Computed values

Within HSE06 on r2SCAN+rVV10 geometries, layered hexagonal (held flat) AlN with Y on 33.3% of the cation sites (clamped to the wurtzite phase's (0001) plane at +3% biaxial strain, one quasi-random Al32Y16N48 cell) (remark: not checked against measurements) is found to have a highest occupied eigenvalue with the wurtzite film's set to zero (anion alignment) of 0.87 eV and a conduction-band minimum (CBM) position vs. that of the WZ film, with energies lined up at the anions of -0.31 eV.
layered hexagonal (held flat) AlN with Ca on 8.33% of the cation sites and Ti on 8.33% of the cation sites (clamped to the wurtzite phase's (0001) plane at -3% biaxial strain, one quasi-random Al40Ca4Ti4N48 cell) was studied in HSE06 on r2SCAN+rVV10 geometries (remark: not checked against measurements), where its highest occupied eigenvalue with the wurtzite film's set to zero (anion alignment) equals 0.68 eV and its conduction-band minimum (CBM) position vs. that of the WZ film, with energies lined up at the anions equals 0.28 eV.